First-principles data

compound & space group & functional & result \\
\hline
Ta6MoPt & No. 139 & r2SCAN & single-crystal elastic constant C11 364 GPa; single-crystal elastic constant C12 164 GPa; single-crystal elastic constant C13 179 GPa; single-crystal elastic constant C33 302 GPa; single-crystal elastic constant C44 114 GPa; single-crystal elastic constant C66 73.8 GPa \\
YCuSi & P-6m2 & r2SCAN & single-crystal elastic constant C11 202 GPa; single-crystal elastic constant C12 77.3 GPa; single-crystal elastic constant C13 63.0 GPa; single-crystal elastic constant C33 136 GPa; single-crystal elastic constant C44 60.6 GPa \\
AgBi(SO4)2 & R-3 & r2SCAN & single-crystal elastic constant C11 75.3 GPa; single-crystal elastic constant C12 50.8 GPa; single-crystal elastic constant C13 34.2 GPa; single-crystal elastic constant C33 46.5 GPa; single-crystal elastic constant C44 29.1 GPa; single-crystal elastic constant C14 1.6 GPa \\
SrIrF6 & No. 148 & r2SCAN & single-crystal elastic constant C15 -6.6 GPa \\
Sn2GeTe3 & No. 164 & r2SCAN+rVV10 & single-crystal elastic constant C11 95.6 GPa; single-crystal elastic constant C12 17.6 GPa; single-crystal elastic constant C13 35.4 GPa; single-crystal elastic constant C33 79.5 GPa; single-crystal elastic constant C44 56.7 GPa; single-crystal elastic constant C14 24.5 GPa \\
Sc6Zn23Si & No. 225 & r2SCAN & single-crystal elastic constant C11 131 GPa; single-crystal elastic constant C12 75.9 GPa; single-crystal elastic constant C44 69.6 GPa \\
TiAsSe & No. 71 & r2SCAN & single-crystal elastic constant C44 66.2 GPa; single-crystal elastic constant C55 97.9 GPa; single-crystal elastic constant C66 61.8 GPa \\
Ca4Rh2Zn3 & C2/m & r2SCAN & single-crystal elastic constant C46 -9.5 GPa \\
La4Ir3 & No. 12 & r2SCAN & single-crystal elastic constant C46 -3.9 GPa \\
P2Te2O9 & Cc & r2SCAN & single-crystal elastic constant C44 44.5 GPa; single-crystal elastic constant C55 44.9 GPa; single-crystal elastic constant C66 46.8 GPa; single-crystal elastic constant C15 -17.9 GPa; single-crystal elastic constant C25 -1.3 GPa; single-crystal elastic constant C35 -5.6 GPa \\
KMgCoH6 & P312 & r2SCAN & single-crystal elastic constant C11 80.9 GPa; single-crystal elastic constant C12 29.3 GPa; single-crystal elastic constant C13 14.2 GPa; single-crystal elastic constant C33 46.8 GPa; single-crystal elastic constant C44 11.4 GPa; single-crystal elastic constant C15 -5.0 GPa \\
Ca2Zr3O8 & C2/m & r2SCAN & single-crystal elastic constant C44 63.9 GPa; single-crystal elastic constant C55 54.1 GPa; single-crystal elastic constant C66 32.4 GPa; single-crystal elastic constant C15 -2.9 GPa; single-crystal elastic constant C25 -6.6 GPa; single-crystal elastic constant C35 -37.1 GPa \\
BaOs4Sb12 & No. 204 & r2SCAN & single-crystal elastic constant C11 211 GPa; single-crystal elastic constant C12 54.5 GPa; single-crystal elastic constant C44 47.4 GPa \\
YSc2Ir3 & P4/mmm & r2SCAN & single-crystal elastic constant C11 246 GPa; single-crystal elastic constant C12 90.5 GPa; single-crystal elastic constant C13 145 GPa; single-crystal elastic constant C33 229 GPa; single-crystal elastic constant C44 73.6 GPa; single-crystal elastic constant C66 70.8 GPa \\
Ag(VO)2(PO4)2 & P21/c & r2SCAN+U & single-crystal elastic constant C11 172 GPa; single-crystal elastic constant C12 51.3 GPa; single-crystal elastic constant C13 57.1 GPa; single-crystal elastic constant C22 104 GPa; single-crystal elastic constant C23 59.9 GPa; single-crystal elastic constant C33 149 GPa \\
CaBiO2Cl & No. 11 & r2SCAN & single-crystal elastic constant C11 58.0 GPa; single-crystal elastic constant C12 36.1 GPa; single-crystal elastic constant C13 26.7 GPa; single-crystal elastic constant C22 105 GPa; single-crystal elastic constant C23 48.4 GPa; single-crystal elastic constant C33 98.0 GPa \\